Computed values

a-InGaZnO4, Zn atom (neighbours O at 1.94, 1.98 and 2.06 Å; H at 1.72 and 1.74 Å; nearest metal Zn at 2.71 Å; 1.72 Å from the defect) at an O vacancy holding two H (charge +1; as two H on metals; the missing O was bonded to 1 Ga and 3 Zn; nearest metals Zn at 1.8 Å, Zn at 1.9 Å, Zn at 2.6 Å, Ga at 3.1 Å and In at 3.4 Å) / r2SCAN meta-GGA (remark: a learned potential made the glass; the structure isn't a minimum in HSE06; this form is never the stable one in HSE06) / net s spin on the atom (in its PAW sphere) -0.011 electrons / net p spin on the atom (in its PAW sphere) -0.001 electrons / net d spin on the atom (in its PAW sphere) 0.076 electrons